Calculated properties

| Crystal | Symmetry | Case | Method | Mean NN distance [Å] | Average of the 12 shortest interatomic distances from the Pt site [Å] |
|---|---|---|---|---|---|
| Ti5Pt11 | P4mm | on the lattice of Ti5Al11 | PBEsol | 2.753 | 2.804 |